{"compound": "Pt3 Si1", "space_group": "#12", "method": "r2SCAN meta-GGA", "shortest distance from Pt to its first shell of neighbours [Å]": 2.341, "longest distance from Pt to its first shell of neighbours [Å]": 3.144}
{"compound": "Ag1 Pt5", "space_group": "#123", "system": "-0.8% biaxial strain in the (100) plane", "method": "WC", "density of states within about 0.2 eV of the Fermi level [states/eV per atom]": 1.443}
{"compound": "Ba1 Cl3 Rb1", "space_group": "#148", "system": "on the lattice of RbPbCl3", "method": "r2SCAN meta-GGA", "mean electron effective mass [electron masses]": 0.47}
{"compound": "Ca1 O8 Rb2 Se2", "space_group": "#166", "system": "-2.25% biaxial strain in the (0001) plane", "method": "DSH", "calculated smallest direct gap [eV]": 8.630}
{"compound": "Fe1 P2 Ta6", "space_group": "#189", "system": "+3.38% shear strain between [1-100] and [11-20]", "method": "r2SCAN meta-GGA", "mean distance to the nearest neighbour [Å]": 2.545, "shortest distance from Fe to its first shell of neighbours [Å]": 2.420, "longest distance from Fe to its first shell of neighbours [Å]": 2.452}
{"compound": "Ca1 Cd1 H1 P1", "space_group": "#186", "system": "-1% biaxial strain in the (0001) plane", "method": "HSE06 hybrid DFT", "volume [Å³ per atom]": 19.0}
{"compound": "MgPd5Cd2", "space_group": "I4/mmm", "system": "on the lattice of MgPd5Zn2", "method": "r2SCAN meta-GGA", "elastic constant C33 [GPa]": 234.8, "elastic constant C44 [GPa]": 123.9, "Poisson's ratio (Hill average)": 0.378, "longitudinal speed of sound in a polycrystal [km/s]": 5.156, "transverse speed of sound in a polycrystal [km/s]": 2.288, "elastic Debye temperature [K]": 314.6}
{"compound": "C1 Ge7", "space_group": "#25", "method": "r2SCAN meta-GGA", "formation energy [eV per atom]": 0.27}
{"compound": "Cl2 Hg1 N1 O3 Tl1", "space_group": "#194", "method": "HSE06 hybrid DFT", "calculated smallest direct gap [eV]": 4.964}
{"compound": "Ir1 Ti2", "space_group": "#227", "method": "DFT (PBEsol)", "calculated band gap [eV]": 0.00}
{"compound": "Ge1 S3 Sr1", "space_group": "#221", "method": "DFT-LDA", "density of states within about 0.2 eV of the Fermi level [states/eV per atom]": 0.447, "shear modulus (Hill average) [GPa]": 34.44, "Young's modulus (Hill average) [GPa]": 89.50, "elastic constant C11 [GPa]": 141.3, "elastic constant C12 [GPa]": 40.84, "elastic constant C44 [GPa]": 26.63}
{"compound": "Co2Pt4AuPd", "space_group": "P4mm", "method": "EAM (force field)", "remark": "without LO-TO splitting", "highest zone-center phonon frequency [cm⁻¹]": 240}
{"compound": "L21 ZrCo2Ga", "system": "+1% biaxial strain in the (001) plane", "method": "PET-OMat-S (machine-learned potential)", "energy relative to the unstrained cell [meV/atom]": 2.030, "mean in-plane stress, positive in tension [GPa]": 2.300}
{"compound": "Co1 F6 Ga1 In1", "space_group": "#5", "method": "DFT (PBEsol)", "remark": "doubtful: two programs disagree under PBEsol", "largest spin moment on one atom [μB]": 2.610}
{"compound": "H1 Nb1 S2", "space_group": "#160", "method": "DFT-LDA", "remark": "without LO-TO splitting", "highest zone-center phonon frequency [cm⁻¹]": 1520}
{"compound": "Ge6 Se5 Te1", "space_group": "#12", "system": "+1.5% uniaxial strain along [100]", "method": "DFT (PBEsol)", "energy relative to the unstrained cell [meV/atom]": 1.158, "uniaxial stress, positive in tension [GPa]": 1.136}